## CH₂CO(ads) on Rh(211)
r2SCAN+rVV10//rev-vdW-DF2 results
remark: the same calculation in rev-vdW-DF2 missed its lab check; the slab's lower magnetic state isn't used
adsorption energy (negative values indicate binding): -2.48 eV
E_form (ref. CH₄(g), H₂O(g), H₂(g)): 1.81 eV

## H₂S on clean Si(100)-p(2×2) with buckled dimers, 0.85 intact molecules per nm²
RPA+rSE@PBEsol//r2SCAN+rVV10 results
remark: the same calculation in CCSD(T)-corrected RPA+rSE missed its lab check; at best metastable, as a reacted form is lower in r2SCAN+rVV10
E_ads (negative for stable adsorption): -0.86 eV

## SiH₃(NiPr₂) on a β-Si₃N₄(0001) substrate with OH and NH areal densities of 6.0 and 6.0 nm⁻², respectively, 0.67 intact molecules per nm²
RPBE-D3//r2SCAN+rVV10 results
remark: not checked against measurements; the surface is metastable, as it has a lower form
E_ads (negative for stable adsorption): -0.69 eV

## N₂O on amorphous HfO₂ with 6.7 OH/nm², 0.84 intact molecules per nm²
rev-vdW-DF2//r2SCAN+rVV10 results
remark: not checked against measurements; one small patch, and a learned potential made the glass
E_ads (negative for stable adsorption): -0.35 eV

## EtI adsorbed on TiN(111), with a full layer of O in the places of the next N, and H on one O in three, coverage 1.08 per nm², intact
r2SCAN+rVV10 results
remark: not checked against measurements; an idealized termination
E_ads (negative for stable adsorption): -0.56 eV

## SiH2Cl2 adsorbed on bare β-Ga2O3(010), coverage 0.73 per nm², intact
RPBE-D3//r2SCAN+rVV10 results
remark: not checked against measurements; the surface is metastable, as it has a lower form; at best metastable, as a reacted form is lower in r2SCAN+rVV10
E_ads (negative for stable adsorption): -1.48 eV

## N2H4 adsorbed on dried amorphous SiO2, with strained, exposed Si and 1.4 free OH per nm², coverage 0.69 per nm², intact
HSE06-D3//r2SCAN+rVV10 results
remark: the same calculation in r2SCAN+rVV10 missed its lab check; one small patch, and a learned potential made the glass; the surface is metastable, as it has a lower form
E_ads (negative for stable adsorption): -1.74 eV

## SiH(NMe2)3 adsorbed on 4H-SiC(0001), with one OH on each top Si atom, 1.02 intact molecules per nm²
HSE06-D3//r2SCAN+rVV10 results
remark: not checked against measurements; an idealized termination
E_ads (negative for stable adsorption): -0.61 eV

## Ir(C2H4)2(acac) adsorbed on Ir(211) precovered with 4.4 Al per nm², 1.82 nm² cell, acac: acetylacetonate
RPBE//rev-vdW-DF2 results
remark: the same calculation in rev-vdW-DF2 missed its lab check on clean surfaces; an adsorbed state may be short-lived
adsorption energy (negative values indicate binding): -0.58 eV

## H₂O adsorbate on a fluorinated α-Al₂O₃(0001) slab, 15.3 bridging F atoms/nm², 0.73 intact molecules per nm²
HSE06-D3//r2SCAN+rVV10 results
remark: not checked against measurements
E_ads (negative for stable adsorption): -0.13 eV

## cyclo[C(CH₂CH₃)(SiH₃)CHCHCHCH] adsorbate on the Si-terminated IrSi(011) facet (axes b < a < c)
rev-vdW-DF2 results
remark: this method missed its lab check
adsorption energy (negative values indicate binding): -1.76 eV
E_form (ref. CH₄(g), SiH₄(g), H₂(g)): 5.46 eV

## adsorbed N₂H₄ on bare Mo(110), 0.89 intact molecules per nm²
RPBE results
remark: the same calculation in r2SCAN+rVV10 missed its lab check
E_ads (negative for stable adsorption): -0.94 eV

## MeCHO adsorbed on bare Co(0001), 1.19 intact molecules per nm²
rev-vdW-DF2 results
remark: the same calculation in r2SCAN+rVV10 missed its lab check
E_ads (negative for stable adsorption): -0.95 eV

## Ru(acac)3 adsorbed on Si-precovered Ru(0001) (12.6 Si/nm²), 1.59 nm² cell, acac: acetylacetonate
rev-vdW-DF2 results
remark: this method missed its lab check on clean surfaces; the surface itself rearranges; an adsorbed state may be short-lived; the layer has a lower arrangement that the search missed; the search may have missed a lower arrangement of the layer
adsorption energy (negative values indicate binding): -0.87 eV

## CF₄ adsorbed on freestanding monolayer h-BN, 0.74 intact molecules per nm²
rev-vdW-DF2//r2SCAN+rVV10 results
remark: not checked against measurements
E_ads (negative for stable adsorption): -0.16 eV

## RuCp2 adsorbed on bare W(110), coverage 0.88 per nm², intact
rev-vdW-DF2 results
remark: the same calculation in r2SCAN+rVV10 missed its lab check; partly dissociated, with a bond stretched by over 18%
E_ads (negative for stable adsorption): -2.64 eV

## MoF6 adsorbed on a free monolayer of WSe2, coverage 0.66 per nm², intact
HSE06-D3//r2SCAN+rVV10 results
remark: not checked against measurements; the program warned about an electronic state; the gap nearly closes, so it's sensitive to the cell and method
E_ads (negative for stable adsorption): -0.49 eV

## MeOH adsorbed on fluorinated wurtzite ZnO(10-10), with 11.9 F per nm², 0.75 intact molecules per nm²
r2SCAN+rVV10 results
remark: not checked against measurements; the surface is metastable, as it has a lower form
E_ads (negative for stable adsorption): -1.05 eV

## RuF3 adsorbed on Al-terminated RuAl(100) precovered with 7.4 C per nm², 1.07 nm² cell
RPBE//rev-vdW-DF2 results
remark: the same calculation in rev-vdW-DF2 missed its lab check on clean surfaces; the surface itself rearranges; the layer rearranges into a lower form than its reference; the layer has a lower arrangement that the search missed; the search may have missed a lower arrangement of the layer
adsorption energy (negative values indicate binding): -5.28 eV

## aniline adsorbed on bare Ge(100), with buckled dimers (p(2×2)), 0.78 intact molecules per nm²
rev-vdW-DF2//r2SCAN+rVV10 results
remark: the same calculation in r2SCAN+rVV10 missed its lab check
E_ads (negative for stable adsorption): -1.09 eV

## HN(CH₃)₂ on Si-terminated C54-TiSi₂(111)
RPBE//rev-vdW-DF2 results
remark: the same calculation in rev-vdW-DF2 missed its lab check
adsorption energy (negative values indicate binding): -0.35 eV
E_form (ref. CH₄(g), NH₃(g), H₂(g)): 1.84 eV

## H₂S on an initially clean (110) surface of GaP, 0.80 intact molecules per nm²
r2SCAN+rVV10 results
remark: this method missed its lab check
E_ads (negative for stable adsorption): -0.96 eV

## HF/diamond(100)-2×1 (bare, symmetric dimers), 0.99 intact molecules per nm²
RPBE-D3//r2SCAN+rVV10 results
remark: the same calculation in r2SCAN+rVV10 missed its lab check
E_ads (negative for stable adsorption): -0.15 eV

## HNMe2 adsorbed on a free monolayer of MoS2, 0.72 intact molecules per nm²
r2SCAN+rVV10 results
remark: not checked against measurements
E_ads (negative for stable adsorption): -0.39 eV

## PH₃ adsorbed on GaN(0001) with OH on 3/4 of the top Ga atoms and H₂O on the remaining 1/4, 0.95 intact molecules per nm²
rev-vdW-DF2//r2SCAN+rVV10 results
remark: not checked against measurements; the slab has an unscreened polarization field; the surface is metastable, as it has a lower form
E_ads (negative for stable adsorption): -0.27 eV

## SiI₂ surface species on an WSi₂(112) slab (tetragonal, Si-terminated)
r2SCAN+rVV10//rev-vdW-DF2 results
remark: the same calculation in rev-vdW-DF2 missed its lab check; a pose with a barely broken bond is lower; some starts fell apart, so it may be short-lived
adsorption energy (negative values indicate binding): -2.84 eV
E_form (ref. HI(g), SiH₄(g), H₂(g)): -2.66 eV

## O2 adsorbed on Si-terminated tetragonal MoSi2(112) precovered with 7.3 O per nm², 1.24 nm² cell
rev-vdW-DF2 results
remark: this method missed its lab check on clean surfaces; the surface itself rearranges; the layer rearranges into a lower form than its reference; an adsorbed state may be short-lived; it may split as it lands; the layer has a lower arrangement that the search missed; may include a further rebuilding of the surface
adsorption energy (negative values indicate binding): -3.67 eV

## HfCl₄ on an initially clean (110) surface of GaSb, 0.63 intact molecules per nm²
rev-vdW-DF2//r2SCAN+rVV10 results
remark: the same calculation in r2SCAN+rVV10 missed its lab check
E_ads (negative for stable adsorption): -0.81 eV

## SiH₂I₂ adsorbed on the hydrogen-terminated Si₀.₅Ge₀.₅(100) surface with a (2×1) dimer reconstruction and a single H on each dimer atom, 0.82 intact molecules per nm²
HSE06-D3//r2SCAN+rVV10 results
remark: not checked against measurements; one random arrangement of the alloy
E_ads (negative for stable adsorption): -0.66 eV

## Ru(acac)3 adsorbed on Ru/Si-terminated CsCl-type RuSi(110), acac: acetylacetonate
rev-vdW-DF2 results
remark: this method missed its lab check
adsorption energy (negative values indicate binding): -1.25 eV
ΔEf [Ru(s), CH₄(g), H₂O(g), H₂(g) reference]: 15.82 eV

## Ni(dmap)2 adsorbed on Ni(111), dmap: 1-dimethylamino-2-propoxide
rev-vdW-DF2 results
remark: this method missed its lab check
adsorption energy (negative values indicate binding): -2.28 eV
formation energy with Ni(s), CH₄(g), H₂O(g), NH₃(g) and H₂(g) as reference species: 7.53 eV

## TiCl₄ on amorphous InGaZnO₄ with 6.9 OH/nm², 0.86 intact molecules per nm²
RPBE-D3//r2SCAN+rVV10 results
remark: not checked against measurements; one small patch, and a learned potential made the glass; the surface is metastable, as it has a lower form; a bond of the surface opens
E_ads (negative for stable adsorption): -1.94 eV